DFT results

Task: estimate the r2SCAN+rVV10 result for β-BiF3(101) covered by CuAu-I-type MnPt(110) (remark: this method failed a lab check: work of separation).
Answer: work of separation 1.03 J/m²